OsO2F4 [P61], +0.5% equibiaxial strain in (0001) | r²SCAN+rVV10+SOC (remark: doubtful) | average electron effective mass: 6.30 m₀
LiBGeS4 [I-4] | DFT (PBEsol) | average electron effective mass: 1.04 m₀
TiSn3S6Se2 [R-3m] | TASK | average electron effective mass: 0.54 m₀
LuAlO3 [R3m], on the lattice of BiAlO3 | rSCAN | average electron effective mass: 0.41 m₀
Mg2PbSnSe4 [P2/m] | DFT (PBEsol) (remark: doubtful) | average electron effective mass: 0.23 m₀
C5H10CdN4O4S2 [P212121], pressurized to 4 GPa | PBEsol+D3(BJ) | average electron effective mass: 3.07 m₀
Al4P3Bi [I-42m] | HSE06 hybrid DFT | average electron effective mass: 0.25 m₀
Y3AsO6 [R-3] | r²SCAN+rVV10 | average electron effective mass: 2.75 m₀
PbZrO3 [P4mm], on the lattice of PbSnO3 | optB86b-vdW | average electron effective mass: 0.31 m₀
ordered Si0.125Ge0.875 [P-4m2], pressurized to 1.5 GPa | rSCAN | average electron effective mass: 0.12 m₀
33R-SiC, +1.2% equibiaxial strain in (10-10) | r2SCAN meta-GGA | average electron effective mass: 0.47 m₀ [expt.: unstrained SiC (alpha, wurtzite, P63mc): electron mass 0.6 m_e (300 K)]
ordered Mg0.2Zn0.8Se0.8Te0.2 [Imm2] | mBJ | average electron effective mass: 0.20 m₀
Mg6Te5Se [C2/m], under +2.4% shear between [001] and [010] | HSE06 hybrid DFT (remark: doubtful) | average electron effective mass: 0.23 m₀
ZrSnPt2Se8 [C2/m] | OFR2 | average electron effective mass: 1.34 m₀
C2H8FN4O4P [Cc], -1.6% uniaxial strain along [001] | rVV10 (remark: doubtful) | average electron effective mass: 3.33 m₀
post-perovskite MgGeO3 [Cmcm] | SCAN+rVV10 | average electron effective mass: 0.31 m₀
ordered CuIn0.5Al0.5O2 [P2/m], -0.5% equibiaxial strain in (100) | r²SCAN+D4 | average electron effective mass: 0.57 m₀
Ba2CaTe3 [P-3m1] | OFR2 | average electron effective mass: 0.37 m₀
CuBSSe [Cc], at 16 GPa | r2SCAN meta-GGA | average electron effective mass: 0.41 m₀
BaSbAsO6 [P312] | LMBJ | average electron effective mass: 0.65 m₀
Na2BeGeAs2 [P3m1] | r2SCAN meta-GGA | average electron effective mass: 0.36 m₀
BaTaNO2 [P4/mmm] | DFT (PBEsol) (remark: doubtful: the gap is so narrow that the bands may be inverted) | average electron effective mass: 0.34 m₀
ilmenite-type MgSiO3, -4.5% axial strain along [1-100] at fixed cross-section | DFT (PBEsol) | average electron effective mass: 0.41 m₀
CdZn6Se7 [R3m], -0.75% biaxial strain in the (0001) plane | HSE06 hybrid DFT | average electron effective mass: 0.13 m₀